Calculated properties

## monazite-type CaSeO4 (P21/c)
HSE06 results
calculated least direct gap: 5.85 eV

## rhombohedral Hf$_2$Co$_{17}$ (R$\bar{3}$m)
r2SCAN results
magnetic moment: 1.45 μB per atom